Calculated properties

At the r2SCAN+rVV10 level, the reaction Ru(tmm)(CO)3 → Ru(tmm)(CO)2* + CO (Ru(tmm)(CO)3 = tricarbonyl(trimethylenemethane)ruthenium) at a full inhibitor layer of 1,3-diisopropylimidazol-2-ylidene (bound by IiPr + H* → C9H17N2*; 0.7 per nm²) on SiOCH, modeled as methylated amorphous SiO2 with 2.8 Si-CH3 and 1.4 OH per nm² (1.45 nm² cell) (remark: not checked against measurements; one patch of a glass that a learned potential made; the slab may have a lower form) shows a reaction energy to the adsorbed products, relative to the separated reactants of 0.22 eV and a reaction energy to the fully separated products, referenced to the separated reactants of 0.37 eV.

According to rev-vdW-DF2//r2SCAN+rVV10, the reaction [C8H18O3P]* + HfCl4 → Cl* + [C8H18O3P]HfCl3* at a full inhibitor layer of octylphosphonic acid (bound by OctPO3H2 → PC8H18O3* + ½ H2; 5.4 per nm²) on bare Cu(111) surface (1.48 nm² cell) (remark: not checked against measurements) has a reaction energy to the adsorbed products, relative to the separated reactants of 1.39 eV.

According to rev-vdW-DF2//r2SCAN+rVV10, the reaction Hf(NEtMe)4 → Hf(NEtMe)3* + NEtMe* (with further changes of bonds; Hf(NEtMe)4 = tetrakis(ethylmethylamido)hafnium) on bare NiSi(010) surface, indexed in Pnma with b as the shortest axis (2.26 nm² cell) (remark: not checked against measurements; other bonds change too; the slab has a lower form) has an adsorbed-product state energy with respect to the isolated reactants (with annealing of the surface) of -1.58 eV.

At the rev-vdW-DF2//r2SCAN+rVV10 level, the reaction N-H* + Ru(tmm)(CO)3 → N-Ru(CO)3(tmm·H)* (Ru(tmm)(CO)3 = tricarbonyl(trimethylenemethane)ruthenium) at a full inhibitor layer of phenol (bound by phenol → C6H5O* + H*; 1.7 per nm²), less one molecule per cell, on amorphous Si3N4 with 4.3 NH2 and 4.3 NH per nm² (1.16 nm² cell) (remark: not checked against measurements; its edge-sharing tetrahedra may be unusually reactive; one patch of a glass that a learned potential made; the slab has a lower form) shows a reaction energy to the adsorbed products, relative to the separated reactants of -0.24 eV.

According to optB88-vdW//r2SCAN+rVV10, the reaction Hf(NMe2)4 → HfC8H24N4(H)* (in which the surface's O-H bond parts, with what it took from the surface in brackets; Hf(NMe2)4 = tetrakis(dimethylamido)hafnium) at a full inhibitor layer of 1-hexyne (bound by BuCCH + OH* → C6H9* + H2O; 5.0 per nm²) on amorphous HfO2 with 6.7 OH per 100 Å² of surface (1.19 nm² cell) (remark: not checked against measurements; a product has no bond to the surface, and might desorb; one patch of a glass that a learned potential made; the inhibitors move aside, over an unknown barrier) has a reaction energy to the adsorbed products, relative to the separated reactants of 1.57 eV.

At the r2SCAN+rVV10 level, the reaction AlHMe2 → AlCH3* + H* + CH3* (in which further bonds part too; AlHMe2 = hydridodimethylaluminium) on bare Ru(0001) (1.01 nm² cell) (remark: not checked against measurements) shows an adsorbed-product state energy with respect to the isolated reactants (with annealing of the surface) of -3.79 eV.

At the optB88-vdW//r2SCAN+rVV10 level, the reaction HfCl4 → HfCl3* + Cl* at a full inhibitor layer of aniline (bound by aniline → C6H6N* + ½ H2; 3.4 per nm²), less one molecule per cell, on clean tungsten-terminated WC(0001) (0.88 nm² cell) (remark: not checked against measurements; the layer has a lower form) shows a reaction energy to the adsorbed products, relative to the separated reactants of -2.30 eV.

At the optB88-vdW//r2SCAN+rVV10 level, the reaction WOCl4 → WOCl3* + Cl* at a full inhibitor layer of butanethiol (bound by BuSH → C4H9S* + ½ H2; 6.1 per nm²) on bare W(110) surface (1.48 nm² cell) (remark: not checked against measurements; the inhibitors move aside, over an unknown barrier) shows a reaction energy to the adsorbed products, relative to the separated reactants of 0.13 eV.

At the HSE06-D3(BJ)//r2SCAN+rVV10 level, the reaction O-H* + MoCl5 → O-MoCl4* + HCl on hydroxylated w-ZnO(0001) with 5.6 bridging OH nm⁻² (1.08 nm² cell) (remark: not checked against measurements; the polar slab has an unscreened field) shows a reaction energy to the adsorbed products, relative to the separated reactants of -3.58 eV, a reaction energy to the fully separated products, referenced to the separated reactants of -3.23 eV and an E_des of the gaseous product of 0.34 eV.

At the r2SCAN+rVV10 level, the reaction O-H* + AsH3 → O-AsH2* + H2 (with that O pulled off the surface in the product's settled form, so that the unit has no bond to the surface) on amorphous Al2O3 with 7.2 OH per 100 Å² of surface (1.11 nm² cell) (remark: not checked against measurements; a product has no bond to the surface, and might desorb; includes a surface proton's move; one patch of a glass that a learned potential made; the slab has a lower form) shows a reaction energy to the adsorbed products, relative to the separated reactants of 0.42 eV, a reaction energy to the fully separated products, referenced to the separated reactants of 0.54 eV, a reaction energy from the separated reactants to the separated products, with the surface annealed of 0.22 eV and an E_des of the gaseous product of 0.12 eV.

According to r2SCAN+rVV10, the reaction Ru(EtCp)2 → C14H17Ru* + H* (by C-H scission; Ru(EtCp)2 = bis(ethylcyclopentadienyl)ruthenium) at a full inhibitor layer of ethanol (bound by EtOH + OH* → C2H5O* + H2O; 3.4 per nm²) on amorphous MoO3 with 4.1 OH/nm² (model of the native oxide on Mo) (1.46 nm² cell) (remark: not checked against measurements; its electronic state is in doubt; may be too low, as electrons probably enter the slab's coarsely sampled conduction band; one patch of a glass that a learned potential made; the reference layer relaxed to a lower form) has a reaction energy to the adsorbed products, relative to the separated reactants of -0.90 eV.

At the r2SCAN+rVV10 level, the reaction N-H* + HfCl4 → N-HfCl3* + HCl on Si(100)-(2×1), with one NH2 and one H on each dimer, and every NH2 on the same side of the row (1.18 nm² cell) (remark: not checked against measurements; the adsorbed by-product has given its proton to another atom) shows a reaction energy to the adsorbed products, relative to the separated reactants of -0.65 eV and an E_des of the gaseous product of 1.13 eV.

According to rev-vdW-DF2//r2SCAN+rVV10, the reaction Si-H* + GeCl4 → Si-Cl* + GeHCl3 on H/Si0.5Ge0.5(100)-(2×1) (two H per dimer, one on each atom) (1.22 nm² cell) (remark: not checked against measurements; one random arrangement of the alloy) has a reaction energy to the adsorbed products, relative to the separated reactants of -0.68 eV, a reaction energy to the fully separated products, referenced to the separated reactants of -0.43 eV and an E_des of the gaseous product of 0.25 eV.

According to optB88-vdW//r2SCAN+rVV10, the reaction HfCp2Cl2 → C10H9Cl2Hf* + H* (by C-H scission; HfCp2Cl2 = dichlorobis(cyclopentadienyl)hafnium) on bare Co(0001) (0.84 nm² cell) (remark: not checked against measurements) has an adsorbed-product state energy with respect to the isolated reactants (with annealing of the surface) of -1.58 eV.

At the rev-vdW-DF2//r2SCAN+rVV10 level, the reaction HfCp2Me2 → Hf(C5H5)2Me* + Me* (HfCp2Me2 = bis(cyclopentadienyl)dimethylhafnium) on wurtzite CoO(0001) with 5.7 bridging OH per nm² (a model of native cobalt oxide) (1.40 nm² cell) (remark: not checked against measurements; this method nearly closes the oxide's gap) shows an adsorbed-product state energy with respect to the isolated reactants (with annealing of the surface) of -1.46 eV.

At the r2SCAN+rVV10 level, the reaction MoO2Cl2 → MoO2Cl* + Cl* at a full inhibitor layer of (dimethylamino)trimethylsilane (bound by SiMe3(NMe2) → SiC5H14N* + ½ H2; 1.9 per nm²) on clean distorted cubic-phase TaN(100) (1.54 nm² cell) (remark: not checked against measurements; its electronic state is in doubt; the ideal slab's distortion is peculiar to this cell) shows a reaction energy to the adsorbed products, relative to the separated reactants of -6.26 eV.

According to HSE06-D3(BJ)//r2SCAN+rVV10, the reaction O-[C5H13O2Si]* + MoCl5 → O-MoCl4* + [C5H13O2Si]Cl* at a full inhibitor layer of trimethoxy(propyl)silane (bound by Si(nPr)(OMe)3 + H* → SiC5H13O2* + CH4O; 2.3 per nm²), less one molecule per cell, on hydroxylated m-ZrO2(-111) surface (4.5 bridging OH/nm²) (1.33 nm² cell) (remark: not checked against measurements; other bonds change too) has a reaction energy to the adsorbed products, relative to the separated reactants of -3.02 eV.

According to HSE06-D3(BJ)//r2SCAN+rVV10, the reaction Hf(MeCp)2Me(OMe) → Hf(MeCp)2(OMe)* + Me* (with one of the surface's OH pulled off it and onto the Hf in the product's settled form, so that the unit has no bond to the surface; Hf(MeCp)2Me(OMe) = methoxo(methyl)bis(methylcyclopentadienyl)hafnium) on amorphous InGaZnO4 with 6.9 OH per nm² (1.16 nm² cell) (remark: not checked against measurements; a product has no bond to the surface, and might desorb; one patch of a glass that a learned potential made; the slab has a lower form) has an adsorbed-product state energy with respect to the isolated reactants (with annealing of the surface) of -2.55 eV.

According to rev-vdW-DF2//r2SCAN+rVV10, the reaction Mo(CO)6 → Mo(CO)5* + CO* at a full inhibitor layer of acetic acid (bound by AcOH → C2H3O* + O* + ½ H2; 3.9 per nm²), less one molecule per cell, on bare Mo(110) (1.54 nm² cell) (remark: not checked against measurements) has a reaction energy to the adsorbed products, relative to the separated reactants of -1.48 eV.

According to optB88-vdW//r2SCAN+rVV10, the reaction MoCl5 → MoCl4* + Cl* at a full inhibitor layer of ethanol (bound by EtOH + OH* → C2H5O* + H2O; 3.4 per nm²), less one molecule per cell, on amorphous WO3 with 4.1 × 10¹⁴ OH/cm² (model of W native oxide) (1.46 nm² cell) (remark: not checked against measurements; one patch of a glass that a learned potential made) has a reaction energy to the adsorbed products, relative to the separated reactants of -1.11 eV.

According to rev-vdW-DF2//r2SCAN+rVV10, the reaction MoCl5 → MoCl4* + Cl* at a full inhibitor layer of benzaldehyde (bound by benzaldehyde → benzaldehyde*; 2.2 per nm²), less one molecule per cell, on clean TiN(100) (1.78 nm² cell) (remark: not checked against measurements; its electronic state is in doubt; other bonds change too; the inhibitors move aside, over an unknown barrier) has a reaction energy to the adsorbed products, relative to the separated reactants of -5.04 eV.

At the rev-vdW-DF2//r2SCAN+rVV10 level, the reaction Hf(NMe2)4 → C8H23HfN4* + H* (by C-H scission; Hf(NMe2)4 = tetrakis(dimethylamido)hafnium) at a full inhibitor layer of acetic acid (bound by AcOH → C2H3O2* + ½ H2; 7.2 per nm²) on bare Pt(111) surface (1.67 nm² cell) (remark: not checked against measurements; a product has no bond to the surface, and might desorb; includes a rearrangement of the surface; the inhibitors move aside, over an unknown barrier) shows a reaction energy to the adsorbed products, relative to the separated reactants of -1.02 eV.

According to r2SCAN+rVV10, the reaction MoO2Cl2 → MoOCl2* + O* at a full inhibitor layer of butanethiol (bound by BuSH → C4H9S* + ½ H2; 7.0 per nm²), less one molecule per cell, on bare Rh(111) surface (0.99 nm² cell) (remark: not checked against measurements; r2SCAN+rVV10's magnetism here may be an artefact; the reference layer relaxed to a lower form) has a reaction energy to the adsorbed products, relative to the separated reactants of 0.54 eV.